[r2SCAN] Ga2 Ho1 (10-11) [P6/mmm], Ga-terminated, with Ho beneath: work function = 4.16 eV
[r2SCAN+rVV10 with HSE06 band edges] Nb2 Si1 Te4 [P2₁/c], tellurium vacancy, 4e (0.38, 0.52, 0.62), under optimal growth conditions for forming this defect: charge-state 0 formation energy (E_F at the VB maximum) = 2.30 eV, charge-state -1 formation energy (E_F at the VB maximum) = 2.73 eV
[r2SCAN] Hf2 Ni1 Ru1 Sb2 (001) [I-42d], terminated by Ni (out of NiRu), with Hf₂Sb₂ beneath, from the bulk band edges: electron affinity = 3.58 eV
[r2SCAN] F3 Mg3 N1 [Pm-3m], neutral magnesium vacancy, μ_Mg at the Mg-rich limit: energy of formation = 5.85 eV
[r2SCAN with HSE06 band edges] F7 K1 Sc2 [Cmmm], zirconium on the scandium site: number of unpaired electrons (q = +1) = 0.00, number of unpaired electrons (q = 0) = 1
[r2SCAN+rVV10 with HSE06 band edges] AgZn2InTe4 [I-42m], Sn on In's site: E(+/0) - E_VBM = 0.99 eV, E_CBM - E(+/0) = 0.54 eV, E(0/−) - E_VBM = 1.33 eV, E_CBM - E(0/−) = 0.20 eV
[r2SCAN] SrIrO4 [C2/c], (111) surface, ending in O over O and O: filled surface-state position with respect to the VB maximum = 0.43 eV, azimuthally averaged tensile surface stress = -0.1 N/m
[HSE06] cubic CaF₂ (110), CaF₂-terminated, with CaF₂ beneath, from the bulk band edges: electron affinity = -0.78 eV
[r2SCAN] HfO2, Ta migration by the vacancy mechanism, polar orthorhombic, on Hf's site, paired with a vacancy of Hf, charge -3 (remark: this method missed its lab check): migration energy E_m parallel to [0 0 1] = 2.75 eV
[r2SCAN with HSE06 band edges] Al7BN8 [Cm], N on Al's site, site 4b at 0.26 0.25 0.51, in the growth that favours it most (remark: further charges may be stable): formation energy with the Fermi level at midgap = 8.02 eV
[r2SCAN+rVV10 with HSE06 band edges] As3 Sb1 Se6 [P2₁/m], selenium on the arsenic site, Wyckoff position 2e at (0.36, 0.25, 0.95) (remark: further charges may be stable): zero-phonon line (ZPL) for hole capture at q = -1 = 0.73 eV, reorganization energy for hole capture by the q = -1 defect = 0.73 eV
[r2SCAN with HSE06 band edges] As2 Cd3 O8 [P2₁/c], oxygen self-interstitial: number of unpaired electrons (q = +2) = 0.00, number of unpaired electrons (q = +1) = 1, number of unpaired electrons (q = 0) = 0.00, number of unpaired electrons (q = -1) = 1, number of unpaired electrons (q = -2) = 0.00
[r2SCAN+rVV10 with HSE06 band edges] SiSeS [Cmmm], F on Se's site: E(+/0) - E_VBM = 1.15 eV, E_CBM - E(+/0) = 1.89 eV, E(0/−) - E_VBM = 2.15 eV, E_CBM - E(0/−) = 0.89 eV
[r2SCAN] Ba2 La1 O6 Ru1 (11-20) [R-3], terminated by a half-occupied layer of O, with O beneath: surface formation energy = 0.97 J/m^2
[r2SCAN with HSE06 band edges] Ag2 Ge1 S4 Sn1 [Pmn2₁], sulfur vacancy, 4b site (0.2, 0.19, 0.59) (remark: further charges may be stable): E(2+/0) - E_VBM = 0.32 eV, E_CBM - E(2+/0) = 1.87 eV
[r2SCAN+rVV10] Br6 Ce1 Pu1 [C2/m]: E_exf = 13.1 meV/Å², E_exfol/atom = 81 meV/atom, ionisation energy I of the free-standing layer = 5.74 eV
[r2SCAN with HSE06 band edges] Y2Mo3O12 [P-421m], Mo on Y's site: emission bandwidth at 300 K for electron capture by a center of charge +2 = 0.61 eV
[r2SCAN] Mn7 O12 Y1 [Im-3]: net magnetic moment μ = 1.40 μB/atom
[HSE06] F5 Sr1 Y1 [C2/c], oxygen on the fluorine site, Wyckoff position 4e at (0, 0.88, 0.25): E(3+/2+) - E_VBM = 0.75 eV, E_CBM - E(3+/2+) = 8.73 eV, E(2+/+) - E_VBM = 0.78 eV, E_CBM - E(2+/+) = 8.70 eV, E(+/0) - E_VBM = 1.94 eV, E_CBM - E(+/0) = 7.54 eV
[PBE0] sapphire (Al₂O₃), complex of titanium on the aluminum site and magnesium on the aluminum site: binding energy E_b for (Mg_Al-Ti_Al)• from Mg_Al× + Ti_Al• (positive means attraction) = 0.20 eV, binding energy E_b for (Mg_Al-Ti_Al)× from Mg_Al′ + Ti_Al• (positive means attraction) = 0.57 eV, binding energy E_b for (Mg_Al-Ti_Al)′ from Mg_Al′ + Ti_Al× (positive means attraction) = 0.10 eV, binding energy E_b for (Mg_Al-Ti_Al)′′ from Mg_Al′ + Ti_Al′ (positive means attraction) = -0.46 eV
[r2SCAN+rVV10] O8 P2 W1 [C2/m], hole trapped by its own lattice distortion: trapping energy E_trap = 1.05 eV, level energy relative to the VBM (E − E_VBM) = 2.52 eV, structural distortion energy ΔE_dist = 1.47 eV, barrier height for site-to-site hopping = 0.11 eV
[r2SCAN] Pr2TiO5 [Pnma], (110) surface, ending in half a plane of O over Pr, Pr, Ti, 3 O, 3 O, Ti, Pr, Pr, 4 O and Pr: change in distance of the outermost O atoms from the slab midplane on relaxation = -0.15 Å
[r2SCAN] Al1 C1 Fe3 [R-3m], neutral iron vacancy, μ_Fe at the Fe-rich limit: energy of formation = 1.24 eV
[r2SCAN] Pt4AlSi3 [Pm], (011) surface, ending in 2 Si over 2 Pt and, on the other side, ending in AlSi over 2 Pt: surface energy averaged over both terminations = 1.43 J/m^2, mean surface stress (f_xx + f_yy)/2 (tension positive) = 0.2 N/m